HISS + transition-state theory with r2SCAN prefactors run on oxygen vacancy (V_O) in amorphous InGaZnO4 quenched at 270 K/ps, mean across samples (remark: a learned potential made the glass; not checked against measurements) finished: log10 of the defect's diffusivity in cm²/s (charge +2, at 100 °C) = -22.3, log10 of the defect's diffusivity in cm²/s (charge +2, at 200 °C) = -17.8, log10 of the defect's diffusivity in cm²/s (charge +2, at 300 °C) = -14.9, log10 of the defect's diffusivity in cm²/s (charge +2, at 400 °C) = -12.8